Simulation summary

1. RuCaO$_3$ (11$\bar{2}$0) surface (R$\bar{3}$c), 5.5-Å-thick slab: r2SCAN meta-GGA (remark: doubtful: the cell isn't fully relaxed) net moment 0.40 μB/atom
2. InAuCo (11$\bar{2}$0) surface (P3m1), 6.7-Å-thick slab: HSEsol net moment 0.61 μB/atom
3. double hexagonal close-packed FeH (11$\bar{2}$0) surface, 6.5-Å-thick slab: HSE06 hybrid DFT net moment 1.41 μB/atom
4. KGeVCl$_6$ (11$\bar{2}$0) surface (P312), 9.8-Å-thick slab: DFT (PBEsol) net moment 0.22 μB/atom